HfNF [P-1] by DFT (PBE) -> harmonic average of the effective mass of holes over crystal directions 1.698 m_e, G<sub>VRH</sub> 44.03 GPa, isotropic Young's modulus in the Voigt–Reuss–Hill (VRH) scheme 116.0 GPa, ν (Hill average) 0.318, polycrystalline longitudinal sound velocity 4.411 km/s
SnGeS<sub>2</sub>Se<sub>2</sub> [No. 8], freestanding sheet, 2-layer-thick film by revPBE+D3(BJ) -> harmonic average of the effective mass of holes over crystal directions 0.288 m_e
TaAlMg<sub>2</sub>O<sub>6</sub> [No. 225] by r2SCAN meta-GGA (remark: doubtful) -> harmonic average of the effective mass of holes over crystal directions 1.387 m_e
NbTaLiNaO<sub>6</sub> [No. 146] by DFT-LDA (remark: doubtful) -> harmonic average of the effective mass of holes over crystal directions 2.152 m_e
AlGa<sub>3</sub>InP<sub>5</sub> [No. 160] by DFT (PBEsol) -> harmonic average of the effective mass of holes over crystal directions 0.279 m_e, G<sub>VRH</sub> 45.48 GPa, isotropic Young's modulus in the Voigt–Reuss–Hill (VRH) scheme 114.8 GPa, single-crystal elastic constant C11 148.5 GPa, single-crystal elastic constant C12 49.08 GPa
Mg4AsBr5 [P-62m] by DFT (PBEsol) -> harmonic average of the effective mass of holes over crystal directions 1.546 m_e, G<sub>VRH</sub> 9.20 GPa, isotropic Young's modulus in the Voigt–Reuss–Hill (VRH) scheme 24.96 GPa, single-crystal elastic constant C11 38.07 GPa, single-crystal elastic constant C12 32.38 GPa, single-crystal elastic constant C13 11.99 GPa
Ti<sub>2</sub>N<sub>2</sub>O [No. 36] by DFT (PBEsol) (remark: doubtful) -> harmonic average of the effective mass of holes over crystal directions 2.010 m_e
Li<sub>4</sub>Br<sub>3</sub>Cl [No. 221] by DFT (PBE) -> harmonic average of the effective mass of holes over crystal directions 1.170 m_e, G<sub>VRH</sub> 17.00 GPa, isotropic Young's modulus in the Voigt–Reuss–Hill (VRH) scheme 42.37 GPa, LiCl–LiBr mixing energy (Fm-3m endmembers as reference) 10.35 meV per atom, ν (Hill average) 0.246, polycrystalline longitudinal sound velocity 4.008 km/s
RbKH2In2B2P4O18 [P1] by PBEsol+D3(BJ) (remark: doubtful) -> harmonic average of the effective mass of holes over crystal directions 3.572 m_e
Pb<sub>4</sub>Te<sub>2</sub>SSe [No. 47] by r2SCAN meta-GGA (remark: doubtful) -> harmonic average of the effective mass of holes over crystal directions 0.107 m_e
Ti2CO2 [I-4m2] by GLLB-SC -> harmonic average of the effective mass of holes over crystal directions 2.505 m_e
Sc<sub>2</sub>BaB<sub>2</sub>O<sub>7</sub> [No. 155] by DFT (PBEsol) (remark: doubtful) -> harmonic average of the effective mass of holes over crystal directions 2.480 m_e
Be<sub>4</sub>Ca<sub>2</sub>AsP<sub>3</sub> [No. 8] by DFT (PBE) -> harmonic average of the effective mass of holes over crystal directions 0.257 m_e, G<sub>VRH</sub> 56.17 GPa, isotropic Young's modulus in the Voigt–Reuss–Hill (VRH) scheme 136.1 GPa, frequency of the highest optical mode at Γ in the computed cell 526.6 cm^-1, CaBe<sub>2</sub>P<sub>2</sub>–CaBe<sub>2</sub>As<sub>2</sub> mixing energy (P-3m1 endmembers as reference) 3.908 meV per atom, ν (Hill average) 0.212
PbPTe<sub>3</sub> [No. 148] by rev-vdW-DF2 -> harmonic average of the effective mass of holes over crystal directions 0.243 m_e
In4Al2Ga2S3Se5 [Pm] by DFT-LDA -> harmonic average of the effective mass of holes over crystal directions 0.223 m_e, In<sub>4</sub>Ga<sub>4</sub>S<sub>3</sub>Se<sub>5</sub>–In<sub>4</sub>Al<sub>4</sub>S<sub>3</sub>Se<sub>5</sub> mixing energy (Pm endmembers as reference) -11.88 meV per atom
W<sub>2</sub>SeTe<sub>3</sub> [No. 12] by GLLB-SC (remark: doubtful) -> harmonic average of the effective mass of holes over crystal directions 1.678 m_e
SnSiO<sub>4</sub> [No. 20] by PW91 -> harmonic average of the effective mass of holes over crystal directions 3.494 m_e
PbGeTi2O6 [I4mm] by PBEsol+U -> harmonic average of the effective mass of holes over crystal directions 0.844 m_e
Sn<sub>3</sub>Si<sub>5</sub>GeC<sub>9</sub> [No. 157] by DFT (PBEsol) -> harmonic average of the effective mass of holes over crystal directions 0.471 m_e, G<sub>VRH</sub> 130.8 GPa, isotropic Young's modulus in the Voigt–Reuss–Hill (VRH) scheme 316.4 GPa, SnSi<sub>2</sub>C<sub>3</sub>–SnGe<sub>2</sub>C<sub>3</sub> mixing energy (P3m1 endmembers as reference) -0.561 meV per atom
rock-salt LiBr [Fm-3m] by DFT (PBE) -> harmonic average of the effective mass of holes over crystal directions 1.103 m_e, G<sub>VRH</sub> 16.08 GPa, isotropic Young's modulus in the Voigt–Reuss–Hill (VRH) scheme 40.11 GPa, single-crystal elastic constant C11 42.90 GPa, single-crystal elastic constant C12 18.18 GPa, single-crystal elastic constant C44 19.18 GPa; vs measured: shear modulus 14.7 GPa (rock salt, 300 K, Hill average of single-crystal elastic constants, ultrasonic pulse), Young's modulus 37.67 GPa (NaCl structure, polycrystal, 298 K, Voigt-Reuss-Hill average of single-crystal constants, from single-crystal elastic constants), C11 39.4 GPa (single crystal, 298 K), C12 18.7 GPa (rocksalt), C44 19.1 GPa (rock salt, single crystal)
AlInB<sub>4</sub>N<sub>6</sub> [No. 8] by DFT (PBE) (remark: doubtful) -> harmonic average of the effective mass of holes over crystal directions 1.069 m_e
Ga4Se3S [Cm], sheet, 1 layer by GLLB-SC -> harmonic average of the effective mass of holes over crystal directions 3.006 m_e
ScTaO4 [I-4m2] by DFT (PBEsol) -> harmonic average of the effective mass of holes over crystal directions 1.735 m_e, G<sub>VRH</sub> 55.40 GPa, isotropic Young's modulus in the Voigt–Reuss–Hill (VRH) scheme 150.5 GPa, single-crystal elastic constant C11 399.3 GPa, single-crystal elastic constant C12 102.1 GPa
MgCl2 [Pmma] by r2SCAN+D3(BJ) (remark: doubtful) -> harmonic average of the effective mass of holes over crystal directions 1.340 m_e
Ba<sub>6</sub>SiGeO<sub>10</sub> [No. 121] by DFT (PBE) (remark: doubtful) -> harmonic average of the effective mass of holes over crystal directions 1.189 m_e
InAlB<sub>2</sub>O<sub>6</sub> [No. 148] by DFT (PBEsol) -> harmonic average of the effective mass of holes over crystal directions 2.605 m_e, G<sub>VRH</sub> 99.73 GPa, isotropic Young's modulus in the Voigt–Reuss–Hill (VRH) scheme 254.8 GPa, frequency of the highest optical mode at Γ in the computed cell 1244 cm^-1, InBO<sub>3</sub>–AlBO<sub>3</sub> mixing energy (R-3c endmembers as reference) -6.996 meV per atom, ν (Hill average) 0.278
PtCs<sub>2</sub>ClF<sub>5</sub> [No. 107] by r2SCAN meta-GGA -> harmonic average of the effective mass of holes over crystal directions 3.660 m_e, frequency of the highest optical mode at Γ in the computed cell 567.7 cm^-1
beta-InSe [P63/mmc] by r2SCAN+D3(BJ) -> harmonic average of the effective mass of holes over crystal directions 0.231 m_e; vs measured: InSe (γ, R3m): hole mass 0.73 m_e (in the basal plane, photoluminescence)
Re<sub>3</sub>S<sub>4</sub>Cl [No. 2] by DFT-LDA -> harmonic average of the effective mass of holes over crystal directions 0.716 m_e
CdI2-type magnesium iodide, freestanding sheet, 1L by PBE+D3(BJ) -> harmonic average of the effective mass of holes over crystal directions 0.578 m_e
BaCaSr$_{2}$Zr$_{4}$O$_{12}$ [Imm2] by mBJ (remark: doubtful) -> harmonic average of the effective mass of holes over crystal directions 2.048 m_e
γ-gallium selenide [No. 160] by r2SCAN+D3(BJ) -> harmonic average of the effective mass of holes over crystal directions 0.314 m_e; vs measured: GaSe (phase not stated): hole mass 0.5 m_e (density-of-states, approximate value, p-type, Hall constant)